{"formula": "BeZnSi2P4", "sg": "I-4", "case": "Sb atom occupying a Zn lattice site, 1 in every 4 substituted", "xc": "r2SCAN meta-GGA", "cell length a [angstrom]": 5.279, "cell length c [angstrom]": 10.42, "doped-site bond distance d_avg, averaged over the 4 nearest neighbours [angstrom]": 2.637, "ΔV_atom/V_atom [%]": 2.216}
{"formula": "CoPt3", "sg": "Pm-3m", "xc": "DFT (PBEsol)", "cell length a [angstrom]": 3.828, "measured": "a = 3.831 Å (ordered Cu3Au type)"}
{"formula": "In3BAs2Sb2", "sg": "P1", "case": "Ge atom occupying an In lattice site (site 1 of 3), 1 in every 12 substituted", "xc": "r2SCAN meta-GGA", "cell length a [angstrom]": 4.215, "lattice parameter b [angstrom]": 7.294, "cell length c [angstrom]": 7.435, "doped-site bond distance d_avg, averaged over the 4 nearest neighbours [angstrom]": 2.577, "ΔV_atom/V_atom [%]": -0.706}
{"formula": "ScZr3Sn2", "sg": "P-4m2", "case": "Si substituting for Sn, 1 in 8", "xc": "r2SCAN meta-GGA", "cell length a [angstrom]": 4.155, "cell length c [angstrom]": 7.870, "doped-site bond distance d_avg, averaged over the 9 nearest neighbours [angstrom]": 2.881, "ΔV_atom/V_atom [%]": -1.930}
{"formula": "Ni8Ge", "sg": "I4/mmm", "xc": "r2SCAN meta-GGA", "cell length a [angstrom]": 7.402, "cell length c [angstrom]": 3.529}
{"formula": "Hf2ZrTaS8", "sg": "P2/m", "xc": "r2SCAN+D3(BJ)", "cell length a [angstrom]": 6.190, "lattice parameter b [angstrom]": 3.561, "cell length c [angstrom]": 11.76}
{"formula": "YNb2Pd9", "sg": "I4/mmm", "xc": "r2SCAN meta-GGA", "cell length a [angstrom]": 3.967, "cell length c [angstrom]": 24.37}
{"formula": "YMnPt6", "sg": "P4/mmm", "xc": "r2SCAN meta-GGA", "cell length a [angstrom]": 4.012, "cell length c [angstrom]": 8.011}
{"formula": "ZrSiP2", "sg": "P1", "case": "Te atom occupying a P lattice site (next to 1 Si), 1 in every 14 substituted", "xc": "r2SCAN meta-GGA", "cell length a [angstrom]": 3.657, "lattice parameter b [angstrom]": 3.748, "cell length c [angstrom]": 5.428, "average distance from the impurity site to its closest neighbour [angstrom]": 2.485, "ΔV_atom/V_atom [%]": 3.022}
{"formula": "Ba2Pd4SnSb3", "sg": "C222", "case": "Pt atom occupying a Pd lattice site (site 2 of 3), 1 in every 12 substituted", "xc": "r2SCAN meta-GGA", "cell length a [angstrom]": 6.696, "lattice parameter b [angstrom]": 6.713, "cell length c [angstrom]": 10.87, "doped-site bond distance d_avg, averaged over the 4 nearest neighbours [angstrom]": 2.693, "ΔV_atom/V_atom [%]": -0.043}
{"formula": "La6RhCo", "sg": "R-3", "case": "Ni substituting for Rh, 1 in 4", "xc": "r2SCAN meta-GGA", "cell length a [angstrom]": 6.845, "cell length c [angstrom]": 19.78, "doped-site bond distance d_avg, averaged over the 6 nearest neighbours [angstrom]": 2.847, "ΔV_atom/V_atom [%]": -1.335}
{"formula": "Ba2AuSn3", "sg": "Fmmm", "case": "Pd atom occupying an Au lattice site, 1 in every 4 substituted", "xc": "r2SCAN meta-GGA", "cell length a [angstrom]": 9.584, "lattice parameter b [angstrom]": 10.13, "cell length c [angstrom]": 16.61, "doped-site bond distance d_avg, averaged over the 3 nearest neighbours [angstrom]": 2.633, "ΔV_atom/V_atom [%]": -0.662}
{"formula": "TiHf2NbC4", "sg": "P2/m", "xc": "r2SCAN meta-GGA", "cell length a [angstrom]": 5.536, "lattice parameter b [angstrom]": 3.203, "cell length c [angstrom]": 5.541}
{"formula": "MgFeBi2O6", "sg": "R3", "case": "Li atom occupying a Mg lattice site, 1 in every 4 substituted", "xc": "r2SCAN meta-GGA", "cell length a [angstrom]": 5.480, "cell length c [angstrom]": 13.52, "doped-site bond distance d_avg, averaged over the 6 nearest neighbours [angstrom]": 2.120, "ΔV_atom/V_atom [%]": -4.102}
{"formula": "NaLuPd6O8", "sg": "Pm-3", "xc": "r2SCAN meta-GGA", "cell length a [angstrom]": 5.742}
{"formula": "D03 Mg3Y", "xc": "r2SCAN meta-GGA", "cell length a [angstrom]": 7.312}